According to r2SCAN+rVV10, a bilayer of BiTeCl (Te-Bi-Cl from the bottom) on BiTeCl (Cl-Bi-Te from the bottom) in AcB AcB stacking (sites lettered from the bottom, anions in capitals) (remark: not checked against measurements) has a relative energy with respect to AcB CbA stacking of -8.89 meV per unit cell, a van der Waals gap (distance between facing atomic planes) of 3.273 Å, an interlayer shear mode (SM) frequency for rigid layers of 14.0 1/cm and a rigid-layer breathing mode frequency of 22.1 1/cm.